Simulation summary

HSE06 (partly with r²SCAN force constants) + T-matrix and Boltzmann transport run on 4H-CSi [P63mc], Mg_i center, 4H polytype, charge +2, no free-carrier scattering, 1e20 defects/cm³ (remark: the same calculation in r2SCAN missed its lab check on dopants that give free carriers; the defect's scattering is probably a little low; from a small supercell, whose images affect the defect strongly) finished: phonon thermal conductivity normal to the c-axis at room temperature = 307 W m⁻¹ K⁻¹, lattice contribution to the thermal conductivity in the c direction at room temperature = 265 W m⁻¹ K⁻¹
r²SCAN + T-matrix and Boltzmann transport run on wurtzite AlN [P63mc], Ge on Al's site, charge +1, no free-carrier scattering, 1e20 defects/cm³, averaged over directions (remark: this method missed its lab check on dopants that give free carriers; the defect's scattering is probably a little low) finished: lattice thermal conductivity (T = 300 K, boundary mean free path Λb = 20 nm) = 30.8 W m⁻¹ K⁻¹, lattice thermal conductivity (T = 300 K, boundary mean free path Λb = 100 nm) = 67.5 W m⁻¹ K⁻¹, lattice thermal conductivity (T = 300 K, boundary mean free path Λb = 1000 nm) = 119 W m⁻¹ K⁻¹